Calculated properties

At the DD-PBE0 on HSE06 geometries level, a substitutional vanadium impurity at the gallium site in β-Ga<sub>2</sub>O<sub>3</sub> (charge +1, spin 1/2, on the Ga site with 6 O at a mean 2.00 Å, about Cs symmetry, nucleus: Ga with 6 O at 1.93 to 2.08 Å, 3.07 Å from the atom with the most spin, mean of 2 alike) (remark: the isotropic part lacks core polarization) shows an A<sub>iso</sub>(⁶⁹Ga) of 75.5 MHz and a ⁶⁹Ga anisotropic hyperfine parameter b (A∥ = a + 2b) of 2.20 MHz.

According to DD-PBE0 on HSE06 geometries, a substitutional calcium impurity at the gallium site next to a substitutional phosphorus impurity at the nitrogen site in GaN (charge 0, spin 1/2, about C3v symmetry, nucleus: Ga with 3 N at 1.91 to 1.95 Å and 1 P at 2.23 Å, 2.23 Å from the atom with the most spin, mean of 3 alike) (remark: the isotropic part lacks core polarization) has an A<sub>iso</sub>(⁶⁹Ga) of -51.8 MHz and a ⁶⁹Ga anisotropic hyperfine parameter b (A∥ = a + 2b) of 1.54 MHz.